DFT results

r2SCAN meta-GGA predicts that rhombohedral Lu6WO12 [R-3, no. 148] has a static dielectric constant of 23.7.

r2SCAN meta-GGA gives Ba2Cu2HfS5 [C2/m] a static dielectric constant of 25.7.

r2SCAN meta-GGA gives orthorhombic Sm3SbO7 [Cmcm, no. 63] a static dielectric constant of 33.4.

r2SCAN and r2SCAN+rVV10 predicts that monoclinic CaBiBS4 [C2/m, no. 12] has a static dielectric constant of 26.8.

r2SCAN and r2SCAN+rVV10 predicts that monoclinic CdBeTe2 [Cm, no. 8] has a static dielectric constant of 9.9.

r2SCAN meta-GGA predicts that tetragonal Ba4Zr3O10 [I4/mmm, no. 139] has a static dielectric constant of 40.9.

r2SCAN and r2SCAN+rVV10 predicts that YInTeSe [R3m] has a static dielectric constant of 24.6.

r2SCAN meta-GGA predicts that MgCrO4 [Cmcm] has a static dielectric constant of 7.4.

Experimentally, Hf0.5Zr0.5O2 (alloy) has a static permittivity of 61 (10 nm film, 1 kHz, zero bias, oxygen-deficient (0.1 s ozone dose), mixed orthorhombic/tetragonal, small-signal capacitance). r2SCAN meta-GGA gives monoclinic ordered Hf0.5Zr0.5O2 [P21, no. 4] a static dielectric constant of 23.6.

PBEsol+U predicts that rhombohedral Ba4AgF10 [R-3m, no. 166] has a static dielectric constant of 13.3.

r2SCAN+U and HSE06 predicts that monoclinic Ba2GdMoO6 [C2/m, no. 12] has a static dielectric constant of 38.4.

r2SCAN meta-GGA predicts that triclinic SrGe2O5 [P-1, no. 2] has a static dielectric constant of 11.8.

r2SCAN+U and HSE06 gives monoclinic CaLa3Co2O8 [Cm, no. 8] a static dielectric constant of 28.6.

r2SCAN+U and HSE06 predicts that tetragonal CuMnTe4O10 [P42/nbc, no. 133] has a static dielectric constant of 13.9.

r2SCAN and r2SCAN+rVV10 gives monoclinic Ba5SnTe6 [C2/m, no. 12] a static dielectric constant of 28.5.

r2SCAN meta-GGA gives rhombohedral Sr7Hf(BO3)6 [R-3, no. 148] a static dielectric constant of 10.9.